optB88-vdW predicts that a neutral Li vacancy (site 2 of 2) in Li2MgIrO4 (P2/m) (32-atom cell) has a density of states within about 0.4 eV of the Fermi energy of 0.464 states/eV per atom, a spin polarization ratio near the Fermi energy of -21.96 %, a total spin magnetic moment of the cell of 3.089 μ_B and a highest spin magnetic moment among all atomic sites of 0.431 μ_B.

PBEsol predicts that Sc2Ni3Ge (P63/mmc) has a density of states within about 0.4 eV of the Fermi energy of 0.627 states/eV per atom.

r2SCAN gives In_Al in Al (I4/mmm) (1 out of 36) a density of states within about 0.4 eV of the Fermi energy of 0.348 states/eV per atom.

HSE03 predicts that Vac_W[0] in V2WSi6 (C222) (supercell of 36 atoms) has a density of states within about 0.4 eV of the Fermi energy of 0.324 states/eV per atom.

r2SCAN predicts that Cu_Au[0] (10-fold site) in CaAu10Cu2 (P-1) (supercell of 26 atoms) has a density of states within about 0.4 eV of the Fermi energy of 0.266 states/eV per atom.

vdW-DF-cx predicts that V_Ti[0] in TiSi (Cmmm) (supercell of 32 atoms) has a density of states within about 0.4 eV of the Fermi energy of 0.644 states/eV per atom.

HSE06 gives Pt5Ag3 (C2/m) a density of states within about 0.4 eV of the Fermi energy of 0.616 states/eV per atom.

PBEsol gives Si_Ga in BaPd3Ga2 (P6/mmm) (1 out of 12) a density of states within about 0.4 eV of the Fermi energy of 0.364 states/eV per atom.